compound  case  theory  remark  result
clean (0001)-oriented α-Al2O3 surface  C atom (bonded to 3 H and C; one of 2 alike) of intact adsorbed AlMe2(OiPr), adsorbate coverage of 0.73 per nm²  HSE06 ΔSCF on r2SCAN+rVV10 geometries  its lab check passed, but had no case like this; at best metastable, as a reacted form is lower  C 1s XPS binding energy referred to the vacuum level of the surface before adsorption and calibrated to a single measured peak 290.04 eV
second transition state in the aqueous oxidation of the Si-As bond of SiH2(OH)-AsH2 (a cluster model of arsenic-doped silicon) by peracetic acid  3 further explicit waters, etchant at 1 mol/L, multistep oxidation; at this point: Si-O forms  B3LYP-D4/C-PCM  -  length of the Si–As bond to the leaving group 2.432 angstrom; imaginary frequency magnitude 50 cm⁻¹; bond-forming Si–O distance 2.544 angstrom; ∠(incoming group···central atom–leaving group) 73 deg
O/Pd(100)  most favorable site, 1.6 O atoms nm⁻²  RPBE on rescaled rev-vdW-DF2 geometries  the same calculation in rev-vdW-DF2 missed its lab check on pure metals  reaction energy for H2O(g) → O(ads) + H2(g) (negative if exothermic) 1.43 eV
m-phase Hf0.5Zr0.5O2 (P21/c), uncompensated V_O site fraction 1.56%  lattice-matched to the polar phase's (111) plane under -2% biaxial strain, own minimum-energy orientation, cation disorder from a single Hf16Zr16O63 SQS  r2SCAN  not checked against measurements; the monoclinic phase is strongly distorted  shortest pseudocubic lattice parameter 5.053 angstrom; median of the three pseudocubic lattice parameters 5.172 angstrom; largest of the three pseudocubic cell lengths 5.369 angstrom
a-Si3N4 with 4.3 NH2/nm² and 4.3 NH/nm²  reaction N-H* + Ru(EtCp)2 → N-Ru(EtCp)* + EtCpH (Ru(EtCp)2 = bis(ethylcyclopentadienyl)ruthenium) at a full inhibitor layer of 1,2,4-triazole (bound by triazole + NH2* → C2H2N3* + NH3; 3.4 per nm²), lateral cell area 1.16 nm², under 10 Pa of gas  transition-state theory on optB88-vdW//r2SCAN+rVV10  not checked against measurements; its edge-sharing tetrahedra may be unusually reactive; one patch of a glass that a learned potential made; the slab has a lower form; with estimated vibrations  Arrhenius activation energy Ea with the adsorbed state as initial state, T = 250 °C 3.01 eV; log10 k_fwd (k_fwd in s⁻¹, adsorbed reactant) at 250 °C -16.1; log10 of the back-reaction rate constant in s⁻¹ at 250 °C 2.4; Arrhenius activation energy of the gaseous product's desorption step, 250 °C 0.86 eV; lg(k_des/s⁻¹) for gaseous product desorption, T = 250 °C 10.2; log10 γ (γ = reaction probability per collision) at 250 °C -25.0
ZrCl4 on an initially clean (110) surface of GaAs  molecularly adsorbed at 0.74 per nm²  r2SCAN+rVV10  -  shortest bond from adsorbate Zr to surface Ga 3.22 angstrom; shortest bond from adsorbate Zr to surface As 2.98 angstrom; shortest bond from adsorbate Cl to surface Ga 2.45 angstrom; largest adsorption-induced change in Zr-Cl bond length 0.233 angstrom
amorphous InGaZnO4 of low density (5.53 g/cm³)  In atom (bonded to 5 O at 2.04 to 2.21 Å), defect-free, quenched sample 8  HSE06 on r2SCAN geometries  such values missed their lab check, which had only other elements; a learned potential made the glass; the sign means little, as η is near 1  C_Q (e²qQ/h) of ¹¹⁵In -243 MHz
amorphous SiO2 with 4.1 OH per nm²  reaction O-[C3H9Si]* + Hf(MeCp)2Me2 → O-Hf(MeCp)2Me* + [C3H9Si]Me (Hf(MeCp)2Me2 = dimethylbis(methylcyclopentadienyl)hafnium) at a full inhibitor layer of (dimethylamino)trimethylsilane (bound by SiMe3(NMe2) + H* → SiC3H9* + C2H7N; 2.8 per nm²), 1.45 nm² cell  ωB97M-V//r2SCAN+rVV10  not checked against measurements; one patch of a glass that a learned potential made; the slab has a lower form  ΔE_rxn (separated reactants → adsorbed products) -0.46 eV; net reaction energy with reactants and products at infinite separation -0.84 eV